First-principles data

compound  case  theory  remark  ε$_{vert}$(+1 → +2) − E$_{VBM}$(orthorhombic HfO$_2$) [eV]  total mass-weighted displacement, +2/+1 [amu^½ Å]
O vacancy near the interface of orthorhombic HfO$_2$(100) on amorphous Al$_2$O$_3$  o-HfO$_2$, d = 5.9 Å from interface 1, 3 Hf neighbours  DFT-HSE06  one site in one model; a metastable level; the defect moves or rebonds away from this site; this method missed its lab check; includes rebonding  2.52  15.8